DFT results

DFT (r2SCAN) gives Y5NbRu6 (Immm) an atomic volume of 18.8 Å3/atom.

DFT (r2SCAN) gives orthorhombic TaAl3LaSr3O12 (Cmmm, No. 65) an atomic volume of 11.4 Å3/atom.